Calculated properties

| formula | symmetry | functional | remark | result |
|---|---|---|---|---|
| In4Si3GeO14 | P1 | PBEsol | doubtful: the cell isn't fully relaxed | orientationally averaged effective hole mass (harmonic average) 1.883 mₑ; modulus of rigidity (Hill average) 58.45 GPa; polycrystalline Young's modulus (Hill) 154.0 GPa; frequency of the highest optical mode at Γ in the computed cell 1156 cm^-1; mixing energy relative to In2Si2O7 and In2Ge2O7 in the P21/c structure 4.037 meV per atom; polycrystalline Poisson's ratio ν (Hill average) 0.317 |
| K3HF2 | P-3m1 | MS0 | doubtful | orientationally averaged effective hole mass (harmonic average) 4.590 mₑ |
| Cs2PoCl6 | Fm-3m | LDA | - | orientationally averaged effective hole mass (harmonic average) 2.379 mₑ |
| Ca2AlAsO6 | Fm-3m | AM05 | doubtful | orientationally averaged effective hole mass (harmonic average) 0.919 mₑ |
| Sn2Ge3S2Te3 | Cm | PBEsol | - | orientationally averaged effective hole mass (harmonic average) 0.066 mₑ; modulus of rigidity (Hill average) 23.32 GPa; polycrystalline Young's modulus (Hill) 59.25 GPa; polycrystalline Poisson's ratio ν (Hill average) 0.271; polycrystalline longitudinal sound velocity 3.536 km s⁻¹ |
| BaMg2P2O8 | R-3 | MGGAC | - | orientationally averaged effective hole mass (harmonic average) 2.293 mₑ |
| Rb4IrO4 | C2/m | HSE06 | doubtful | orientationally averaged effective hole mass (harmonic average) 7.487 mₑ |
| Ba2HfO4 | Pbam | r2SCAN+rVV10 | - | orientationally averaged effective hole mass (harmonic average) 1.408 mₑ |
| LiBSe2 | I-42d | PBEsol | - | orientationally averaged effective hole mass (harmonic average) 0.363 mₑ; modulus of rigidity (Hill average) 28.09 GPa; polycrystalline Young's modulus (Hill) 72.51 GPa; elastic stiffness coefficient c11 106.2 GPa; elastic stiffness coefficient c12 27.00 GPa |
| Ba2Ca2SiGeO8 | Pm | r²SCAN | doubtful | orientationally averaged effective hole mass (harmonic average) 2.640 mₑ |
| SrInAlTe2Se2 | Pnc2 | TASK | - | orientationally averaged effective hole mass (harmonic average) 0.884 mₑ |
| LiTlO2 | P3m1 | mTASK | - | orientationally averaged effective hole mass (harmonic average) 1.084 mₑ |
| CaMgPH | P4/nmm | LDA+SOC | - | orientationally averaged effective hole mass (harmonic average) 0.841 mₑ; modulus of rigidity (Hill average) 34.74 GPa; polycrystalline Young's modulus (Hill) 85.24 GPa; elastic stiffness coefficient c11 131.6 GPa; elastic stiffness coefficient c12 16.40 GPa |
| In2AlGaB2As6 | P1 | r²SCAN | - | orientationally averaged effective hole mass (harmonic average) 0.137 mₑ |
| Ca2VO3 | C2/m | PBEsol | doubtful | orientationally averaged effective hole mass (harmonic average) 6.639 mₑ |
| Bi4S4I3Cl | Cm | PBEsol+D3(BJ) | doubtful | orientationally averaged effective hole mass (harmonic average) 1.210 mₑ |